{"formula": "AlMn₈Zr₃", "sg": "#156", "xc": "DFT-r2SCAN", "d ln M/d ln V": 1.39, "inverse volume compressibility [GPa]": 77.7}
{"formula": "Mg₃Pt₂Zn₂", "sg": "#12", "xc": "DFT-r2SCAN", "Pt 5d partial density of states at the Fermi level per eV per Pt atom": 0.19, "Zn 3d partial density of states at the Fermi level per eV per Zn atom": 0.007}
{"formula": "PtRhSc₂", "sg": "#123", "xc": "DFT-r2SCAN", "average net Bader charge per Sc atom [e]": 1.63, "average net Bader charge per Rh atom [e]": -1.57, "average net Bader charge per Pt atom [e]": -1.69}
{"formula": "HfP₂S₆", "sg": "#43", "xc": "r2SCAN+rVV10 shifted to the HSE06 gap", "direct-transition absorption onset at α = 1 × 10⁴ cm⁻¹ [eV]": 3.36, "theoretical absorption threshold measured from the band-gap energy [eV]": 0.12, "direct-transition absorption onset at α = 10 × 10⁴ cm⁻¹ [eV]": 3.40, "α_dir(589 nm) [per μm]": 0.00, "photovoltaic efficiency limit of a 0.5 μm film from direct optical transitions [%]": 1.8}
{"formula": "CsKCuCl4", "sg": "P21/m", "xc": "r2SCAN+U+rVV10", "energy above hull (E_hull) [meV atom⁻¹]": 34, "density [g/cm³]": 3.11}
{"formula": "NH4CdPO4·H2O", "sg": "Pnma", "xc": "r2SCAN+rVV10 shifted to the HSE06 gap", "zero-frequency electronic refractive index": 1.61, "high-frequency dielectric constant": 2.60, "real refractive index (589 nm)": 1.63, "Δn (long-wavelength limit)": 0.016, "589 nm birefringence": 0.016, "constringence": 68}
{"formula": "Cs2NaSnOF5", "sg": "I4mm", "xc": "DFT-HSE06", "theoretical band gap [eV]": 4.62}
{"formula": "Na₃PuSb₂Te₆", "sg": "#12", "xc": "r2SCAN+rVV10", "density-of-states mass of conduction electrons [m_0]": 8.4, "Nc at 300 K [cm^-3]": 6.1e+20, "gap to the next-higher conduction band in the same spin channel [eV]": 0.00, "exchange splitting between the conduction band minima of the two spin channels [eV]": 0.70, "hole effective mass [m_0]": 0.58, "density-of-states mass md* for holes [m_0]": 1.3}
{"formula": "CaLa₂P₆Ru₆", "sg": "#71", "xc": "DFT-r2SCAN", "stiffness coefficient c44 [GPa]": 43.8, "stiffness coefficient c55 [GPa]": 140, "stiffness coefficient c66 [GPa]": 49.8}
{"formula": "BrCl₅Fe", "sg": "#5", "xc": "r2SCAN+U+rVV10", "minimum iron–chlorine bond distance d_min [Å]": 2.19, "minimum bromine–chlorine bond distance d_min [Å]": 2.38}
{"formula": "Ga₄La₂Sr", "sg": "#71", "xc": "DFT-r2SCAN", "remark": "metallic, and in good metals electrons carry most of the heat", "ratio of bulk modulus to shear modulus": 1.68, "longitudinal sound velocity [km/s]": 3.99, "transverse wave speed cT [km/s]": 2.30, "mean sound velocity vm [km/s]": 2.56, "ΘD [K]": 254, "minimum lattice thermal conductivity κ_min [W/(m·K)]": 0.53}
{"formula": "Ba₂Bi₂La₂P", "sg": "#139", "xc": "r2SCAN+rVV10", "heat of formation [eV atom⁻¹]": -1.25}
{"formula": "Ag₄O₈Pd₃Zn", "sg": "#12", "xc": "DFT-HSE06", "theoretical single-spin-channel band gap [eV]": 1.08}
{"formula": "Ca3Tm2UN6", "sg": "C2/m", "xc": "DFT-r2SCAN", "splitting of the top two valence bands [eV]": 0.01}
{"formula": "InPd₅Y₁₂", "sg": "#71", "xc": "DFT-r2SCAN", "stiffness coefficient c44 [GPa]": 24.7, "stiffness coefficient c55 [GPa]": 29.5, "stiffness coefficient c66 [GPa]": 20.9}
{"formula": "Sc4GaSiN2", "sg": "P-6m2", "xc": "DFT-r2SCAN", "principal component of the electric field gradient at the gallium site [×10²¹ V/m²]": -18.7, "Ga quadrupolar asymmetry parameter ηQ": 0.00, "Ga NQCC (absolute value) [MHz]": 77.2, "highest ν_NQR(Ga) [MHz]": 38.6, "principal component of the electric field gradient at the silicon site [×10²¹ V/m²]": -9.34, "Si quadrupolar asymmetry parameter ηQ": 0.00}
{"formula": "Bi₂Ni₄Sb₂Zr₃", "sg": "#121", "xc": "DFT-r2SCAN", "shear modulus G [GPa]": 63.3, "modulus of elasticity [GPa]": 160, "Poisson ratio (ν)": 0.26, "density [g/cm³]": 8.53, "inverse volume compressibility [GPa]": 111, "universal anisotropy": 0.03}
{"formula": "F₂O₆P₂Zr", "sg": "#164", "xc": "r2SCAN+rVV10", "ratio of bulk modulus to shear modulus": 1.18, "longitudinal sound velocity [km/s]": 4.96, "transverse wave speed cT [km/s]": 3.13, "mean sound velocity vm [km/s]": 3.44, "ΘD [K]": 432, "minimum lattice thermal conductivity κ_min [W/(m·K)]": 1.1}
{"formula": "FORb₃", "sg": "#15", "xc": "r2SCAN + spin-orbit coupling", "valence-band spin splitting [meV]": 0.00, "valence-band spin-splitting coefficient α [eV Å]": 0.00, "conduction-band spin splitting Δc [meV]": 0.00, "conduction-band spin-splitting coefficient α [eV Å]": 0.00}
{"formula": "Au₂S₄SnSr", "sg": "#23", "xc": "r2SCAN + spin-orbit coupling", "r²SCAN energy gap with spin-orbit interaction [eV]": 1.03}
{"formula": "AgAu₆", "sg": "#148", "xc": "DFT-r2SCAN", "remark": "elastically unstable", "density [g/cm³]": 17.4}
{"formula": "C₁₄H₁₇BrN₂", "sg": "#4", "xc": "DFT-HSE06", "theoretical band gap [eV]": 4.75}
{"formula": "InLa₄Sn₃", "sg": "#25", "xc": "DFT-r2SCAN", "bulk modulus B [GPa]": 57}
{"formula": "K3YbV2O8", "sg": "P-3m1", "xc": "DFT-r2SCAN", "basal-plane hole effective mass [m_0]": 12}
{"formula": "Np₂S₆Tl₃Zr", "sg": "#12", "xc": "r2SCAN+rVV10", "heat of formation [eV atom⁻¹]": -1.41}
{"formula": "MnS₅Sr₂Y", "sg": "#36", "xc": "DFT-r2SCAN", "principal component of the electric field gradient at the yttrium site [×10²¹ V/m²]": 2.24, "Y quadrupolar asymmetry parameter ηQ": 0.01, "principal component of the electric field gradient at the manganese site [×10²¹ V/m²]": 7.56, "Mn quadrupolar asymmetry parameter ηQ": 0.63, "Mn NQCC (absolute value) [MHz]": 60.3, "highest ν_NQR(Mn) [MHz]": 17.0}
{"formula": "Co₃FrO₆", "sg": "#12", "xc": "r2SCAN+U", "heat of formation [eV atom⁻¹]": -1.22}
{"formula": "Ru₅YZr₄", "sg": "#123", "xc": "DFT-r2SCAN", "⟨ε2^inter⟩ (800–2500 nm)": 27}
{"formula": "CrMg₃Pt₁₂", "sg": "#123", "xc": "DFT-r2SCAN", "minimum chromium–platinum bond distance d_min [Å]": 2.74, "Pt–Pt nearest-neighbor distance [Å]": 2.74, "minimum magnesium–platinum bond distance d_min [Å]": 2.76}
{"formula": "Ag₂BiGeTe₄", "sg": "#121", "xc": "r2SCAN+rVV10", "lightness in the CIE L*a*b* color space": 64, "CIELAB a*": 4, "color parameter b*": -4, "CIELAB chroma C*": 6}
{"formula": "Al₄Cu₂La₃", "sg": "#12", "xc": "DFT-r2SCAN", "density of states at the Fermi energy [per eV per atom]": 0.64}
{"formula": "B₂BaO₆Pb₂", "sg": "#147", "xc": "r2SCAN+rVV10", "volume per atom [Å^3/atom]": 18.0}